Simulation summary

binary-encounter-Bethe (BEB) theory on G0W0 levels//ωB97X-D3(BJ) gives gaseous ZnMe(hfac) (name: (hexafluoroacetylacetonato)(methyl)zinc) (remark: not checked against measurements) a total electron-impact ionization cross section at 12 eV of 0.368 Å², a total electron-impact ionization cross section at 15 eV of 1.39 Å², a total electron-impact ionization cross section at 20 eV of 4.70 Å², a total electron-impact ionization cross section at 30 eV of 11.6 Å², a total electron-impact ionization cross section at 50 eV of 19.1 Å² and a total electron-impact ionization cross section at 70 eV of 22.1 Å². binary-encounter-Bethe (BEB) theory on Hartree-Fock orbitals with an ωB97M-V threshold predicts that gaseous ZnMe(iPr) (name: isopropyl(methyl)zinc) (remark: this method missed its lab check) has a peak total electron-impact ionization cross section of 14.2 Å².